Simulation summary

According to r²SCAN, Nb2MoRh in No. 131 has a magnetic moment per atom of 0.00 μ_B/atom.
According to r²SCAN, Pa2W2O11 in No. 12 has a density ρ of 5.70 g/cc, a decomposition energy ΔEd (compound minus competing phases) of 47 meV atom⁻¹ and an atomisation energy per atom of 6.95 eV per atom.
At the a study of an altermagnet's splitting in HSE06 (with r2SCAN+U's k-mesh correction) level, orthorhombic neodymium orthoferrite (remark: from a coarse k-mesh) shows a HSE06 mean altermagnetic band splitting of 0.011 eV.
At the r²SCAN level, ZnInSnN3 in No. 9 shows a magnetic moment per atom of 0.00 μ_B/atom.